According to r2SCAN-D4/SMD//B3LYP-D4, Si–H bond oxidation in Si(OH)3-H by aqueous ClO⁻ (3 more waters included explicitly, 1 mol dm⁻³ etchant, oxidation proceeds stepwise) (remark: this method missed its lab check; the change with temperature is unreliable; only the oxidant's O transfer was searched, and its Cl transfer may be much faster) has a log10 of the Eyring rate constant per bond (s⁻¹) at 80 °C and 1 M etchant of 6.8.
At the PBE0-D3(BJ)/SMD//B3LYP-D4 level, the aqueous cleavage of the Ga-O bond of Ga(OH)2(H2O)-OIn(OH)2(H2O) (a cluster model of an oxide of In, Ga, Zn or Sn, such as IGZO or ITO) by oxalic acid (with 3 extra explicit water molecules and 1 M etchant, route where the new group first attaches to the metal) (remark: this method missed its lab check; the metal has fewer neighbors than in many solids, so may react far more easily than its film; the metal may hold too few waters; ωB97M-V's barriers on metals are below measured ones; forms with a further bridge, which can be much lower, were left out) shows a log10 of the Eyring rate constant per bond (s⁻¹) at 25 °C and 1 M etchant of 3.9.
According to LC-ωPBE-D3(BJ)/SMD//B3LYP-D4, the aqueous cleavage of the Y-O bond of YF2(H2O)-OY(OH)2(H2O) (a cluster model of Y2O3) by H2O2 (keeping its O-O bond) (3 further explicit waters, etchant at 1 mol/L, a path on which the metal first binds the new group) (remark: this method missed its lab check; the metal has fewer neighbors than in many solids, so may react far more easily than its film; the metal may hold too few waters; ωB97M-V's barriers on metals are below measured ones; forms with a further bridge, which can be much lower, were left out) has a log10 of the Eyring rate constant per bond (s⁻¹) at 25 °C and 1 M etchant of 5.6.
According to r2SCAN-D4/SMD//B3LYP-D4, the aqueous oxidation of the Si-Si bond of Si(OH)3-SiH2PH2 (a cluster model of phosphorus-doped silicon) by peracetic acid (3 more waters included explicitly, 1 mol dm⁻³ etchant, oxidation proceeds stepwise) (remark: this method missed its lab check; the change with temperature is unreliable) has a log10 of the Eyring rate constant per bond (s⁻¹) at 80 °C and 1 M etchant of 1.1.
At the ωB97M-V/C-PCM//B3LYP-D4 level, the aqueous cleavage of the Ga-O bond of GaCl2(H2O)-OGa(OH)2(H2O) (a cluster model of Ga2O3) by H2O2 (keeping its O-O bond) (3 further explicit waters, etchant at 1 mol/L, a path on which the metal first binds the new group) (remark: this method missed its lab check; the change with temperature is unreliable; the metal has fewer neighbors than in many solids, so may react far more easily than its film; the metal may hold too few waters; ωB97M-V's barriers on metals are below measured ones; forms with a further bridge, which can be much lower, were left out) shows a log10 of the Eyring rate constant per bond (s⁻¹) at 80 °C and 1 M etchant of 8.2.
At the ωB97M-V/C-PCM//B3LYP-D4 level, the aqueous cleavage of the Si-O bond of Si(OH)F2-OSi(OH)3 (a cluster model of SiO2) by OH⁻ with N(CH3)4⁺ (3 further explicit waters, etchant at 1 mol/L, its parts already together, associative path) (remark: this method missed its lab check; the change with temperature is unreliable) shows a per-bond log10 TST rate (rate in s⁻¹) for 1 M preassociated etchant at T = 80 °C of 2.5.
At the LC-ωPBE-D3(BJ)/SMD//B3LYP-D4 level, the wet-etch step in which HCl in water breaks the Sn-O bond of the SnO cluster model Sn(OH)-OSnOH (1 M pre-complexed etchant, +3 explicit H2O, new metal-ligand bond forms first) (remark: this method missed its lab check; the change with temperature is unreliable; rough, as its top isn't a saddle; the metal has fewer neighbors than in many solids, so may react far more easily than its film; the metal may hold too few waters; ωB97M-V's barriers on metals are below measured ones; forms with a further bridge, which can be much lower, were left out) shows a per-bond log10 TST rate (rate in s⁻¹) for 1 M preassociated etchant at T = 80 °C of 10.2.
According to r2SCAN-D4/SMD//B3LYP-D4, the aqueous cleavage of the Zr-O bond of Zr(OH)3-OZr(OH)3 (a cluster model of ZrO2) by acid hydrolysis with H3O⁺ (2 further explicit waters, etchant at 1 mol/L, hydrolysis) (remark: this method missed its lab check; the change with temperature is unreliable; the metal has fewer neighbors than in many solids, so may react far more easily than its film; the metal may hold too few waters; ωB97M-V's barriers on metals are below measured ones; forms with a further bridge, which can be much lower, were left out) has a log10 of the Eyring rate constant per bond (s⁻¹) at 80 °C and 1 M etchant of 6.5 and a log10 of the Eyring rate constant per bond (s⁻¹) at 160 °C and 1 M etchant of 7.7.
At the r2SCAN-D4/SMD//B3LYP-D4 level, the aqueous oxidation of the Si-H bond of Si-H on the dimer of a nine-atom cage cut from Si(100) and capped with H (a cluster model of silicon) by peracetic acid with HF (one-step oxidation by 1 molar preassociated etchant with 3 added explicit waters) (remark: this method missed its lab check; the change with temperature is unreliable; another saddle is lower in this method) shows a per-bond log10 TST rate (rate in s⁻¹) for 1 M preassociated etchant at T = 80 °C of -0.8.
At the ωB97M-V/C-PCM//B3LYP-D4 level, the Si–N bond-breaking reaction between H3PO4 and Si(NH2)3-NH2 (silicon nitride in the cluster approximation) under aqueous conditions (no extra explicit H2O, [etchant] = 1 M, associative mechanism) (remark: this method missed its lab check; the change with temperature is unreliable; ωB97M-V's Si-N barriers are far below those from measured etch rates) shows a log10 of the Eyring rate constant per bond (s⁻¹) at 80 °C and 1 M etchant of 9.3 and a log10 of the Eyring rate constant per bond (s⁻¹) at 160 °C and 1 M etchant of 9.9.
According to LC-ωPBE-D3(BJ)/SMD//B3LYP-D4, the Ge(GeH3)2(OH)-H + HO2⁻ reaction (aqueous Ge–H oxidation, Ge cluster model) (+3 explicit H2O, 1 M etchant, 1-step oxidation) (remark: this method missed its lab check; ωB97M-V's barriers for Ge and SiGe are far above those from measured etch rates) has a log10 of the Eyring rate constant per bond (s⁻¹) at 25 °C and 1 M etchant of -11.9.
At the ωB97M-V/C-PCM//B3LYP-D4 level, the aqueous cleavage of the B-O bond of B(OH)F-OSi(OH)3 (a cluster model of borosilicate glass) by HO2⁻ (keeping its O-O bond) (extra explicit waters: 3, etchant: 1 M, mechanism: associative) (remark: this method missed its lab check; the change with temperature is unreliable) shows a log10 of the Eyring rate constant per bond (s⁻¹) at 80 °C and 1 M etchant of 0.4.
According to PBE0-D3(BJ)/SMD//B3LYP-D4, the aqueous cleavage of the Ga-O bond of Ga(OH)2(H2O)-OZn(OH)(H2O)2 (a cluster model of an oxide of In, Ga, Zn or Sn, such as IGZO or ITO) by HCl (3 further explicit waters, etchant at 1 mol/L, its parts already together, a path on which the metal first binds the new group) (remark: this method missed its lab check; the metal has fewer neighbors than in many solids, so may react far more easily than its film; the metal may hold too few waters; ωB97M-V's barriers on metals are below measured ones; forms with a further bridge, which can be much lower, were left out) has a per-bond log10 TST rate (rate in s⁻¹) for 1 M preassociated etchant at T = 25 °C of 4.7.
At the PBE0-D3(BJ)/SMD//B3LYP-D4 level, the aqueous cleavage of the Zr-O bond of Zr(OSiH3)2(OH)-OSiH3 (a cluster model of a silicate of Zr) by H3PO4 (3 further explicit waters, etchant at 1 mol/L, a path on which the metal first binds the new group) (remark: this method missed its lab check; the change with temperature is unreliable; the metal has fewer neighbors than in many solids, so may react far more easily than its film; the metal may hold too few waters; ωB97M-V's barriers on metals are below measured ones; forms with a further bridge, which can be much lower, were left out) shows a log10 of the Eyring rate constant per bond (s⁻¹) at 80 °C and 1 M etchant of 4.1 and a log10 of the Eyring rate constant per bond (s⁻¹) at 160 °C and 1 M etchant of 5.8.
At the r2SCAN-D4/SMD//B3LYP-D4 level, the aqueous cleavage of the Si-O bond of Si(OSiH3)(CH3)2-OSiH3 (a cluster model of a low-k organosilicate) by HF with HCl (3 further explicit waters, etchant at 1 mol/L, its parts already together, associative path) (remark: this method missed its lab check; the change with temperature is unreliable) shows a per-bond log10 TST rate (rate in s⁻¹) for 1 M preassociated etchant at T = 80 °C of -0.2.
At the ωB97M-V/C-PCM//B3LYP-D4 level, Si-Ge bond oxidation in an aqueous medium with H2O2 as the oxidizing agent (SiGe represented by a Si(GeH3)(OH)F-GeH3 cluster) (3 more waters included explicitly, 1 mol dm⁻³ etchant, oxidation proceeds stepwise) (remark: this method missed its lab check; the change with temperature is unreliable; ωB97M-V's barriers for Ge and SiGe are far above those from measured etch rates) shows a log10 of the Eyring rate constant per bond (s⁻¹) at 80 °C and 1 M etchant of -1.2.
At the PBE0-D3(BJ)/SMD//B3LYP-D4 level, the aqueous cleavage of the Si-Si bond of SiH(SiH3)(OH)-SiH3 (a cluster model of silicon) by HF2⁻ with NH4⁺ (3 further explicit waters, etchant at 1 mol/L, its parts already together, associative path) (remark: this method missed its lab check; the change with temperature is unreliable) shows a per-bond log10 TST rate (rate in s⁻¹) for 1 M preassociated etchant at T = 80 °C of -0.8.
According to ωB97M-V/C-PCM//B3LYP-D4, the aqueous cleavage of the Si-O bond of Si(OH)2F-OH by acid hydrolysis with H3O⁺ (3 further explicit waters, etchant at 1 mol/L, associative path) (remark: this method missed its lab check; the change with temperature is unreliable; probably too high, as the hydronium must stay beside the bond) has a log10 of the Eyring rate constant per bond (s⁻¹) at 80 °C and 1 M etchant of 0.0 and a log10 of the Eyring rate constant per bond (s⁻¹) at 160 °C and 1 M etchant of 0.4.
According to r2SCAN-D4/SMD//B3LYP-D4, the aqueous cleavage of the Si-O bond of Si(C(CH3)3)(CH3)2-OSiH3 (a cluster model of a silylated oxide or low-k film) by HF with H3O⁺ (reactants plus 3 explicit H2O, preformed etchant complex conc. 1 M, direct non-adduct route) (remark: this method missed its lab check; the change with temperature is unreliable) has a per-bond log10 TST rate (rate in s⁻¹) for 1 M preassociated etchant at T = 80 °C of -4.6.
At the LC-ωPBE-D3(BJ)/SMD//B3LYP-D4 level, the aqueous cleavage of the Si-Br bond of SiH2(SiH3)-Br (a cluster model of silicon after a halogen's etch) by HF2⁻ (3 further explicit waters, etchant at 1 mol/L, associative path) (remark: this method missed its lab check; the change with temperature is unreliable; rough, as its top isn't a saddle) shows a log10 of the Eyring rate constant per bond (s⁻¹) at 80 °C and 1 M etchant of 7.4.
At the LC-ωPBE-D3(BJ)/SMD//B3LYP-D4 level, the aqueous cleavage of the Si-H bond of Si(OSiH3)2(SiH3)-H (a cluster model of silicon's native oxide) by HF with H3O⁺ (microsolvated by 3 additional H2O, c(preassociated etchant) = 1 mol/L, associative path) (remark: this method missed its lab check; the change with temperature is unreliable) shows a per-bond log10 TST rate (rate in s⁻¹) for 1 M preassociated etchant at T = 80 °C of -2.2.
At the ωB97M-V/C-PCM//B3LYP-D4 level, hydrolysis of the Ge–Si bond in the SiGe cluster model GeH2(SiH3)-SiH3 by H2O in aqueous solution (direct reaction in pure water with 2 more waters included explicitly, no intermediate adduct) (remark: this method missed its lab check; the change with temperature is unreliable; ωB97M-V's barriers for Ge and SiGe are far above those from measured etch rates) shows a log10 of the pseudo-first-order Eyring rate constant per bond in s⁻¹ at 80 °C in pure water of -20.4 and a log10 of the pseudo-first-order Eyring rate constant per bond in s⁻¹ at 160 °C in pure water of -15.6.
According to r2SCAN-D4/SMD//B3LYP-D4, the aqueous cleavage of the Si-N bond of SiCl(OH)2-NHSiH3 (a cluster model of nitride with leftover Cl) by two HF (microsolvated by 3 additional H2O, c(preassociated etchant) = 1 mol/L, associative path) (remark: this method missed its lab check; the change with temperature is unreliable; ωB97M-V's Si-N barriers are far below those from measured etch rates) has a per-bond log10 TST rate (rate in s⁻¹) for 1 M preassociated etchant at T = 80 °C of 4.6.
According to ωB97M-V/C-PCM//B3LYP-D4, the Si–N bond-breaking reaction between OH⁻ and Si(NH2)2-NH in the Si3N4 model ring Si(NH2)2NH(SiH2NH)3 under aqueous conditions (extra explicit waters: 3, etchant: 1 M, mechanism: associative) (remark: this method missed its lab check; the change with temperature is unreliable; ωB97M-V's Si-N barriers are far below those from measured etch rates) has a log10 of the Eyring rate constant per bond (s⁻¹) at 80 °C and 1 M etchant of -1.3.